Calculated properties

Ca2La3Ir2 (C2/m) was studied in vdW-DF2, where its density of states within about 0.2 eV of the Fermi level equals 0.798 states/eV per atom. Within LDA, the (11-20) surface plane of CoPtNiAl (R3m) (8.1 Å film) is found to have a density of states within about 0.2 eV of the Fermi level of 1.180 states/eV per atom, a spin polarisation near the Fermi level of -57.02 % and a largest spin moment on one atom of 1.430 μB. Within HSEsol, a (11-20)-oriented slab of YbZnSn (about 9 Å thick, with Pb for the outermost Sn) is found to have a density of states within about 0.2 eV of the Fermi level of 0.241 states/eV per atom. The (010) surface plane of Mn3Ru2CoAs3 (Amm2) (5.5 Å film) was studied in PBEsol, where its density of states within about 0.2 eV of the Fermi level equals 0.836 states/eV per atom, its spin polarisation near the Fermi level equals -3.89 % and its largest spin moment on one atom equals 3.568 μB.